{"compound": "La3PdPt3Ga4", "space_group": "Imm2", "method": "GGA-PBEsol", "ρ_calc [g/cm^3]": 10.12, "mean distance to the closest neighbouring atom [Å]": 2.699, "cell length a [Å]": 4.032, "cell length b [Å]": 4.385, "lattice constant c [Å]": 25.77, "Pd–neighbour distance averaged over the 3 closest atoms [Å]": 2.513}
{"compound": "Ta5VCrGa", "space_group": "Pmm2, No. 25", "method": "GGA-PBEsol", "formation enthalpy [eV per atom]": -0.03}
{"compound": "ordered Mg0.5Zn0.5S", "space_group": "P3m1, No. 156", "system": "(11-20) face, 9.7 Å thick film", "method": "r²SCAN+rVV10", "remark": "doubtful: it includes the strain energy of another functional's geometry", "γ_surf [J/m^2]": 0.65}
{"compound": "Ge6AsNO8F6", "space_group": "R3", "method": "r²SCAN+rVV10", "formation enthalpy [eV per atom]": -1.47}